First-principles data

Task: estimate the optB88-vdW//r2SCAN+rVV10 result for the reaction Ru(tmm)(CO)3 → Ru(tmm)(CO)2* + CO (Ru(tmm)(CO)3 = tricarbonyl(trimethylenemethane)ruthenium) at a full inhibitor layer of dichlorodimethylsilane (bound by SiMe2Cl2 + H* → SiC2H6Cl* + HCl; 2.6 per nm²), less one molecule per cell, on amorphous Si3N4 with surface densities of 4.3 NH2 and 4.3 NH per nm² (surface cell area 1.16 nm²) (remark: not checked against measurements; its edge-sharing tetrahedra may be unusually reactive; one patch of a glass that a learned potential made; the slab has a lower form).
Answer: ΔE, separated reactants → adsorbed products 0.62 eV and reaction energy from the separated reactants to the separated products 0.75 eV

Task: estimate the r2SCAN with half a core hole result for an O atom (neighbours Ga at 1.84 Å (which has 5 O), In at 2.10 Å (5 O), In at 2.15 Å (6 O)) in amorphous InGaZnO4 of low density (5.53 g/cm³) (defect-free, quenched sample 2, 1 eV broadening, energy scale calibrated to ZnO's measured peak) (remark: not checked against measurements; a learned potential made the glass).
Answer: oxygen K-edge photoabsorption cross section at peak 1 of 6 0.75 Mb, oxygen K-edge photoabsorption cross section at peak 2 of 6 0.85 Mb, O K-edge NEXAFS cross section at the 3rd of 6 maxima 0.86 Mb, oxygen K-edge X-ray absorption cross section at peak 4 of 6 0.87 Mb, oxygen K-edge X-ray absorption cross section at peak 5 of 6 0.56 Mb and oxygen K-edge X-ray absorption cross section at peak 6 of 6 0.48 Mb

Task: estimate the GGA-PBEsol result for V_Hf on the Hf/Si-terminated (110) surface of FeB-type HfSi (ideal bulk-truncated surface) (remark: the same calculation in r2SCAN missed its lab check on pure metals' adatoms; a lower path may exist; another, rearranged cut of this plane is lower; this ideal face wouldn't be stable in equilibrium).
Answer: energy barrier to migration at right angles to [001] 4.39 eV

Q: What does r2SCAN+rVV10//rev-vdW-DF2 give for AlH(iPr-amd) adsorbed on Al/Ni-terminated NiAl(110) (iPr-amd: N,N'-diisopropylacetamidinate) (remark: the same calculation in rev-vdW-DF2 missed its lab check)?
A: The formation energy ΔEf with respect to solid aluminum and gaseous CH4, NH3 and H2 is 4.68 eV.

Q: What does r²SCAN give for the coincidence interface of Rh(111) with N-terminated wurtzite AlN(000-1) (domain-matched at 4:3 surface unit cells, 30° twist, AlN carrying strains of -0.1% and -0.1%) (remark: not checked against measurements; an idealized interface; its electronic or magnetic state is unsure)?
A: The cleavage work within the rhodium, leaving the interfacial rhodium layer attached is 4.23 J/m2.

Task: estimate the ωB97M-V//ωB97X-D3(BJ) result for gaseous Co(tBu-dad)⁻ (anion of: (1,4-di-tert-butyl-1,4-diazabutadiene)cobalt) (remark: a ground state's spin is unsure).
Answer: spin multiplicity of the ground state 5

Task: estimate the DD-PBE0 + transition-state theory with r2SCAN prefactors result for V_O in a-In-Ga-Zn-O (In:Ga:Zn = 2:3:1) (174-atom supercell, sample 2) (remark: a learned potential made the glass; not checked against measurements; the highest saddle's energy is only estimated; corrected for the glass's own relaxation).
Answer: log₁₀ Dq (cm² s⁻¹), q = +2, at 100 °C -27.3, log₁₀ Dq (cm² s⁻¹), q = +2, at 200 °C -21.9, log₁₀ Dq (cm² s⁻¹), q = +2, at 300 °C -18.3 and log₁₀ Dq (cm² s⁻¹), q = +2, at 400 °C -15.9

Task: estimate the r2SCAN+rVV10 result for the antipolar Pbca phase of ZrO2 with Ca substituted on 3.12% of the cation sites and 1.56% of the O sites vacant for charge compensation (εxx = εyy = -1% referred to the polar phase's (111) plane, this phase's own lowest-energy orientation, one SQS realization, Zr31CaO63).
Answer: effective coordination number of calcium 5.9, average length of bonds to Ca 2.297 Å, effective coordination number of zirconium 6.7, average length of bonds to Zr 2.141 Å, effective coordination number of oxygen 3.4 and average length of bonds to O 2.142 Å

Task: estimate the r2SCAN+rVV10 result for TiO2:Sc,W (rutile, 2 Sc_Ti + 1 W_Ti in 8 f.u.) (Imm2 symmetry, lowest in energy of the configurations tested, relaxed at zero stress) (remark: not checked against measurements).
Answer: calculated Eg 2.3 eV

Task: estimate the r²SCAN result for nitrogen vacancy near the Al2O3/Al0.25Ga0.75N(0001) interface (Ga-face (0001) Al0.25Ga0.75N against Al2O3, interface 1, 1.5 Å into the Al0.25Ga0.75N, local environment 1 Al + 3 Ga) (remark: one site in one model; the same calculation in HSE06 missed its lab check).
Answer: U_eff = E(q+1) + E(q−1) − 2E(q) at q = -1 0.84 eV and U_eff = E(q+1) + E(q−1) − 2E(q) at q = -2 0.10 eV

Task: estimate the rev-vdW-DF2 result for O_Se in free-standing puckered monolayer GeSe (remark: one charge is never the lowest in HSE06 (negative U); an unsure charge correction; such values missed their lab check).
Answer: double acceptor level (−1/−2) above Ev 1.18 eV, double acceptor level (−1/−2) below Ec 0.01 eV and defect level ε(-1/-2) with respect to the vacuum level -3.53 eV

Q: What does r2SCAN+rVV10 give for monoclinic (P21/c) ZrO2 with Ge on 3.12% of the cation sites (stress-free, one quasi-random Zr31GeO64 cell)?
A: The average low-frequency dielectric constant at constant strain is 19.7, the lowest principal static dielectric constant at constant strain is 16.3, the intermediate principal value of the clamped static dielectric tensor is 20.4 and the largest principal static dielectric constant at fixed strain is 22.4.

Q: What does optB88-vdW//r2SCAN+rVV10 give for the reaction [C6H6N]* + SiH2I2 → I* + [C6H6N]SiH2I* at a full inhibitor layer of aniline (bound by aniline → C6H6N* + ½ H2; 4.5 per nm²), less one molecule per cell, on clean TiN(100) (surface cell area 1.78 nm²) (remark: not checked against measurements)?
A: The transition-state energy relative to the separated reactants is 0.32 eV and the reaction barrier from the adsorbed state is 1.22 eV.

Q: What does transition-state theory on rev-vdW-DF2//r2SCAN+rVV10 give for the ligand transfer F* + HBr → Br* + HF, which hands Br to a top Ga atom (originally bonded to 3 F and 2 O) on (010) surface of fluorinated β-Ga2O3, 11.6 F atoms/nm² (1.37 nm² supercell) (remark: r2SCAN+rVV10 missed its lab check on barriers; the barrier may be largely the molecule's release from another site; the surface is metastable, as it has a lower form)?
A: The log10 of the rate constant (s⁻¹) from the adsorbed state at 150 °C is 11.3, the log10 of the rate constant (s⁻¹) from the adsorbed state at 250 °C is 11.6 and the log10 of the rate constant (s⁻¹) from the adsorbed state at 350 °C is 11.8.

Task: estimate the ωB97M(2)//PBE0-D3(BJ) result for the gas-phase reaction InF3 + H2S → InF2(SH) + HF (remark: not checked against measurements).
Answer: ΔH_rxn at 298 K -47.7 kJ/mol

Task: estimate the RPBE//rev-vdW-DF2 result for *CH2CHNCH2 → *CH2CNCH2 + *H on NiSi2(111) (Si-terminated) (remark: not checked against measurements).
Answer: reaction energy at infinite separation of the adsorbed species 0.66 eV

Task: estimate the optB86b-vdW result for a MoSe2/WSe2/MoSe2 van der Waals heterostructure with the bottom-to-top stacking sequence AbA/BcB/CaC (atomic planes listed from the bottom, A/B/C for anions, layers strained to share one in-plane unit cell) (remark: not checked against measurements).
Answer: energy of the valence band top measured from the vacuum level above -5.214 eV and E_CBM − E_vac (top side) -4.153 eV

Q: What does r2SCAN+rVV10 give for one Mg atom on free-standing monolayer h-BN with a Stone-Wales defect (at the transition state for passing through) (remark: the atom heals the defect)?
A: The vertical displacement from the sheet midplane, upward positive is -3.63 Å, the Bader effective charge of Mg, positive for electron loss is 0.06 e, the μ_Mg (Hirshfeld) is 0.00 Bohr magnetons, the net magnetic moment (spin) is 0 Bohr magnetons, the shortest Mg-N distance is 3.65 Å and the shortest Mg-B distance is 3.84 Å.

Task: estimate the RPBE + transition-state theory with r2SCAN vibrations result for IrSi [Pnma] (off-stoichiometric, +0.2 at.% Si) (remark: the same calculation in r2SCAN missed its lab check on diffusion in compounds; the perfect crystal would probably distort at 0 K; a lower path may exist; the crystal distorts easily, so it may depend on the cell; may not be converged with the cell's size).
Answer: Ea of the net-transport (non-tracer) diffusivity of Ir along b at 300 °C 2.25 eV, log10 D_Ir (cm²/s) at 100 °C, ∥ b, net transport, not tracer -37.3, log10 D_Ir (cm²/s) at 300 °C, ∥ b, net transport, not tracer -26.6 and log10 D_Ir (cm²/s) at 400 °C, ∥ b, net transport, not tracer -23.7

Task: estimate the ωB97M-V//ωB97X-D3(BJ) result for gaseous GeCl(NH2)2⁺ (cation of: diamidochlorogermanium).
Answer: spin multiplicity of the ground state 1

Task: estimate the ωB97M-V//PBE0-D3(BJ) result for the gas-phase reaction VOCl3 + H2O → VOCl2(OH) + HCl (remark: not checked against measurements; the barrier from the reactants' complex may be much higher).
Answer: one-step enthalpic barrier at 298 K, measured from the isolated reactants 58.9 kJ/mol, Gibbs free energy of activation at 298 K and 1 bar (one step, relative to separated reactants) 101 kJ/mol, Gibbs free energy of activation at 500 K and 1 bar (one step, relative to separated reactants) 130 kJ/mol and Gibbs free energy of activation at 700 K and 1 bar (one step, relative to separated reactants) 158 kJ/mol

Task: estimate the r2SCAN+rVV10 result for the reaction Si-Si + HF → Si-F + H-Si of one molecule with one Si-Si bond in amorphous Si40O70 cell representing SiOₓ at x = 1.75 (breaking one 2.37 Å bond picked to give a low-energy transition state, where the target Si bonds to 3 O and 1 Si and the outgoing Si to 3 O and 1 Si, making angles of 107°, 110° and 112° with the bond being broken) (remark: this method missed its lab check on reaction energies; the glass is a bond-switching model).
Answer: reaction energy ΔE referenced to the isolated molecule and the bare glass, negative if favorable -1.62 eV

Task: estimate the r²SCAN result for an N dangling bond (backed by two Si) near the interface of Si3N4 on the polar faces of Al0.25Ga0.75N (3.3 Å into the amorphous Si3N4 from interface 1, the metal face, (0001), of Al0.25Ga0.75N against Si3N4, total charge 0, reaction: N-H + H′2 → N-H′ + HH′) (remark: one path at one site in one model; not checked against measurements).
Answer: ΔEIS relative to a lone neutral passivated DB and H2 gas 0.46 eV, relative energy of the transition structure (zero: neutral passivated defect alone + gaseous H2) 2.29 eV and product-state energy referenced to the isolated neutral passivated defect and gaseous H2 0.46 eV

Task: estimate the rev-vdW-DF2 result for HI* on Cl-precovered Ru(0001), 7.9 Cl nm⁻² (supercell area of 1.02 nm²) (remark: this method missed its lab check on clean surfaces; an adsorbed state may be short-lived; it binds differently on the clean surface).
Answer: ΔE_ads relative to the clean surface (positive = weaker adsorption) 0.59 eV

Q: What does transition-state theory on optB88-vdW//r2SCAN+rVV10 give for bis(ethylbenzene)molybdenum adsorbed on a full inhibitor layer of bis(dimethylamino)dimethylsilane (bound by SiMe2(NMe2)2 → SiC6H17N2* + ½ H2; 2.0 per nm²) on bare Mo(110) (1.54 nm² cell, gas at 10 Pa) (remark: not checked against measurements; a structure isn't fully relaxed; with estimated vibrations)?
A: The log10 of the equilibrium fractional coverage by the intact molecule at 250 °C, ignoring reactions is -5.0.

Task: estimate the LC-ωPBE-D3(BJ)/SMD//B3LYP-D4 with no outer waters and a literature proton hydration energy result for the aqueous half-reaction [Fe(C5H7O2)(H2O)4]²⁺ + e⁻ ⇌ [Fe(C5H7O2)(H2O)4]⁺ (ligand, in any protonation state: acetylacetonate) (remark: the same calculation in ωB97M-V/SMD missed its lab check; the method's mean absolute error on like measurements is 0.44 V).
Answer: standard reduction potential vs. SHE 1.23 V

Q: What does HSE give for N on O's site in amorphous In-Ga-Zn oxide (In:Ga:Zn = 4:1:1) (at an O site originally bonded to Ga at 2.07 Å, In at 2.18 Å, In at 2.19 Å, In at 2.20 Å) (remark: a learned potential made the glass; not checked against measurements, and a related check on crystals missed; one site in one model)?
A: The transition level (+1/−1) above Ev is 1.74 eV.

Task: estimate the RPBE result for Cl at the coincidence interface of Ru(0001) with Al-terminated α-Al2O3(0001) (1 solute per 0.76 nm², 3:1 surface unit cell match, twist angle 30°, Al2O3 strain -1.6% and -1.6%) (remark: the same calculation in r2SCAN missed its lab check; an idealized interface, with no sites tried inside the Al2O3; the cell's two interfaces act on each other across the thin layer; a lower structure may exist).
Answer: change in ideal work of separation per segregant atom, Rice-Wang thermodynamic model, segregant on the Ru fracture surface (negative if embrittling) -4.35 eV

Q: What does PBE0-D3(BJ)//ωB97X-D3(BJ) give for the gas-phase dissociative ionization e⁻ + ReMe4 → ReMe3 + CH3⁺ + 2 e⁻ (remark: not checked against measurements)?
A: The thermochemical threshold Eth(0 K) is 12.73 eV.

Task: estimate the DD-PBE0 result for substitutional N at the O site in a-InGaZnO with In:Ga:Zn = 3:1:1 (on a threefold O site with In neighbors at 2.09, 2.12 and 2.15 Å in the pristine host, Fermi energy at the conduction band edge, with respect to ½N2 and ½O2) (remark: a learned potential made the glass; not checked against measurements, and a related check on crystals missed; one site in one model).
Answer: ΔEf (charge +1) 5.66 eV and ΔEf (charge -1) 4.19 eV

Task: estimate the ωB97M-V//PBE0-D3(BJ) result for the gas-phase reaction WMe6 → WMe5 + Me.
Answer: bond dissociation enthalpy at 298 K 152.8 kJ/mol, ΔGr at 298 K and 1 bar 95 kJ/mol, ΔGr at 500 K and 1 bar 58 kJ/mol and ΔGr at 700 K and 1 bar 21 kJ/mol

Q: What does RPBE//r2SCAN+rVV10 give for the reaction N(g) → N(surface) on N-covered Al(110) at a coverage of 4.4 N atoms/nm², starting from the clean surface (0.90 nm² supercell) (remark: r2SCAN+rVV10 missed its lab check; a rebuilt layer, which a real surface needn't reach)?
A: The avg. reaction energy, zero to current coverage is -6.10 eV.